DFT results

LiTi2Cl6 (space group P-1), element: Ti by PBEsol+U+V (U and V by linear response) -> largest atomic magnetic moment from PBEsol+U+V 1.20 μ_B
Li₂SrP₄O₁₂ (space group C2) by HSE -> formation energy from the elements -2.47 eV atom⁻¹
barium metasilicate (space group R-3) by r²SCAN -> formation energy from the elements -3.13 eV atom⁻¹ [experimental value: BaSiO3 (P212121): formation enthalpy -1610 kJ/mol]
Sr2FeRuO6 (space group P-1), double counting: following, kelvin: 600 by PBEsol+DMFT at 600 K -> magnetic-ion share of the DOS at whichever edge of that gap has the smaller share 17 %
TcP₂O₇ (space group C2/c) by r²SCAN -> theoretical density 3.88 g cm⁻³, energy relative to competing phases 8 meV/atom, cohesive energy of the solid 5.42 eV atom⁻¹
KTlCl4 (space group I41/a) by HSE -> calculated minimum direct band gap 3.65 eV, calculated electronic band gap E_g with SOC included 3.64 eV
Mg₂Ni₃GaO₈ (space group C2/m) by r²SCAN (remark: the magnetic order is undecided) -> maximum magnetic moment on an individual atom 0.87 μ_B, μ_0M 0.25 T, absolute DOS spin polarization at E_F 100 %, energy of the lowest non-ferromagnetic order relative to the ferromagnetic state 2 meV per magnetic atom
MgB₂C₂ (space group P-3m1) by r2SCANh -> calculated bandgap energy 3.04 eV
Ni₂CuGa (space group I4/mmm), without spin polarization by r²SCAN -> mean atomic volume 11.3 Å3/atom
sodium zirconium chloride (space group P-31m) by HSE06+D3 -> calculated bandgap energy 4.90 eV
KSrI3 (space group Pnma) by r2SCAN+rVV10 -> theoretical density 3.87 g cm⁻³, energy relative to competing phases 15 meV/atom, cohesive energy of the solid 3.29 eV atom⁻¹
lead(II) fluoride (space group I4/mmm) by r2SCANh -> calculated bandgap energy 4.36 eV [experimental value: PbF2 (CaF2 type, Fm-3m): band gap 5.0 eV (approximate)]